DFT results

According to r²SCAN, the jump of one host Si atom into a neighboring Si vacancy in RhSi (space group Pnma) (3.09 Å jump with fractional vector 0, -1, 0) (remark: not checked against measurements; the jump passes through an intermediate minimum) has a forward hop barrier of 0.92 eV. At the RPBE level, C at the symmetric [1-210] tilt grain boundary with (10-12) boundary plane in hcp Ru (one solute per 0.69 nm² of boundary area) (remark: only its sign in r2SCAN was checked against measurements) shows a Rice-Wang embrittlement energy per solute atom, signed negative for embrittlers and positive for cohesion enhancers, solute at its lowest-energy site on either fracture surface of -1.00 eV. According to DD-PBE0, interstitial O2 in a-InGaZnO with In:Ga:Zn = 1:2:1 (adjacent to a void, where the charge 0 state is a triplet O2 molecule with no metal bound to either O) (remark: a learned potential made the glass; not checked against measurements, and a related check on crystals missed; one site in one model) has a (0/2-) level's depth below the conduction band minimum of 0.85 eV, a (0/1-) level's depth below the conduction band minimum of 1.01 eV and a (1-/2-) level's depth below the conduction band minimum of 0.69 eV. At the r²SCAN level, Mg_In with added H near the a-Al2O3/a-In3GaZn2O8 interface (2.4 Å from interface 1 on the amorphous In3GaZn2O8 side) (remark: one site in one model; includes a wider rearrangement of the stack; not checked against measurements) shows an EB, positive when bound, relative to interstitial H 5.3 Å deep in amorphous In3GaZn2O8, EF = E_VBM of amorphous In3GaZn2O8 of -0.29 eV. According to ωB97M-V//ωB97X-D3(BJ), gaseous ReCl4 (remark: strong spin-orbit coupling is left out) has an energy of the doublet relative to the quartet of 17.3 kJ/mol. At the PBEsol on r2SCAN geometries level, interstitial Zr in amorphous Ru50Ta50 (relaxation started from the biggest holes in the network, averaged over sites) (remark: not checked against measurements; a learned potential made the glass) shows a solution energy relative to bulk Zr of 0.32 eV. At the r2SCAN + spin-orbit coupling + Boltzmann transport with a constant relaxation time level, Pt3Ga (space group I4/mcm) (r²SCAN geometry) (remark: the same calculation in r2SCAN missed its lab check on Hall coefficients for a constant mean free path; the lattice has imaginary phonons at 295 K in one or more functionals; the mean Hall coefficient's sign depends on the scattering that is assumed) shows a normal Hall coefficient at 295 K (low field along a, negative for n-type conduction) of -0.278 ×10⁻¹⁰ m³/C, a low-field ordinary Hall coefficient RH at 295 K for B ∥ c of 2.51 ×10⁻¹⁰ m³/C and an orientationally averaged weak-field ordinary Hall coefficient at 295 K of 0.651 ×10⁻¹⁰ m³/C. At the r2SCAN + Landauer transport level, the C54 TiSi2(001) / 7 atomic planes of N-terminated rock-salt TiN(111) / C54 TiSi2(001) junction (stacked bottom to top, 3:7:3 surface unit cells, max. strain 3%, successive twists of 18° and 18° between close-packed directions, a < b < c setting) (remark: this method missed its lab check on sharp joins of pure metals; an idealized interface) shows a RA of 2.99 fΩ m², an average probability of electron reflection of 61.8 % and a ballistic Landauer conductance per unit area of 0.2071 ×10¹⁵ S/m². According to GGA-PBEsol, tetragonal (P42/nmc) ZrO2 with Er on 6.25% of the cation sites and compensating vacancies on 1.56% of the O sites (clamped to the polar phase's (111) plane at -2% biaxial strain, in its own lowest orientation, one quasi-random Zr30Er2O63 cell) (remark: not checked against measurements) has an ε∞ (mean) of 5.48. At the r2SCAN-D4/SMD//B3LYP-D4 level, the aqueous cleavage of the Si-Si bond of Si(GeH3)2(OH)-SiH3 (a cluster model of SiGe) by water (3 further explicit waters, in pure water, direct path with no adduct) (remark: this method missed its lab check; the change with temperature is unreliable) shows a log10(k_Eyring/s⁻¹) per bond at 80 °C in pure water of -3.6 and a log10(k_Eyring/s⁻¹) per bond at 160 °C in pure water of -2.0. At the PW6B95-D3(BJ)//ωB97X-D3(BJ) level, the gas-phase addition WO2Cl2 + HCHO → W(HCOO)(OH)Cl2 (remark: not checked against measurements; strong spin-orbit coupling is left out) shows an enthalpy of the singlet transition state for step 1 of 2 relative to the separated reactants at 298 K of 38.4 kJ mol⁻¹. According to r2SCAN-D4//ωB97X-D3(BJ), the gas-phase ion-pair formation e⁻ + YCp2 → YCp⁺ + Cp⁻ + e⁻ (remark: not checked against measurements) has a 0 K thermochemical limit for the reaction of 7.85 eV. At the r2SCAN + transition-state theory with r2SCAN vibrations level, an adatom of copper on the C2/m-phase CuAl(20-1) surface terminated by both Al and Cu atoms (ideal cut, cell with β = 125°) (remark: this method missed its lab check on pure metals' adatoms; a lower form of the defect may exist; another, rearranged cut of this plane is lower; this ideal face wouldn't be stable in equilibrium) shows a lg D_defect (D in cm²/s, 300 °C, along [0-10]) of -11.4, a base-10 logarithm of the surface mass-transport coefficient δD in cm³ s⁻¹ in the [0-10] direction at 100 °C, stoichiometric material of -27.1, a base-10 logarithm of the surface mass-transport coefficient δD in cm³ s⁻¹ in the [0-10] direction at 300 °C, stoichiometric material of -21.1 and a base-10 logarithm of the surface mass-transport coefficient δD in cm³ s⁻¹ in the [0-10] direction at 400 °C, stoichiometric material of -19.5. At the r²SCAN level, Be on C's site in 4H-SiC (space group P63mc) (on the quasi-cubic site of C, net spin 0 μB at charge +2 and 1 μB at charge +1, in a metastable form at charge +1) (remark: it has rearranged away from the named sites; one charge is never the lowest (negative U); such energies were too low in their lab check) shows an Eem^vert (e⁻ capture, initial q = +2) of 1.12 eV, a vertical electron photoionization energy of the defect in charge state +1 of 2.10 eV, a vertical PL energy, valence band hole captured by the defect at q = +1 of 0.51 eV and a vertical photoionisation energy for hole release from charge state +2 of 1.49 eV. According to RPBE//r2SCAN+rVV10, the reaction NH3(g) → N(surface) + 3/2 H2(g) on molybdenum (110) surface, bare before adsorption, with 3.6 × 10¹⁴ N atoms/cm² adsorbed (surface area of 0.84 nm² per cell) (remark: r2SCAN+rVV10 missed its lab check) has a ΔEr averaged over coverage from 0 to this value of -0.68 eV. According to CCSD(T) with measured sublimation enthalpies, the reaction Rh(CH2CHCHCH2)Cp(g) + 9 (CH3)2NNH2(g) → Rh(s) + 9 CH3NCH2(g) + 9 HCN(g) + 29/2 H2(g) has a heat of reaction at 298 K (ΔH) of 9.42 eV.